Calculated properties

clean Rh(111) surface, surface Rh atom (bonded to 9 Rh, and to Cl of the adsorbate; level with the adsorbate-free surface's top heavy atom; one of 6 alike) beside reacted InCl3 (split into ClIn (on Rh) and 2 × Cl (on Rh)), at a coverage of 1.01/nm² by r2SCAN on r2SCAN+rVV10 geometries (remark: other products may be lower) -> Q_Bader of Rh (ground state) 0.07 e, Bader charge of Rh with the core hole (hole charge included) -0.05 e, range of initial-state Rh 3d5/2 core-level shifts among like atoms (max − min) 0.10 eV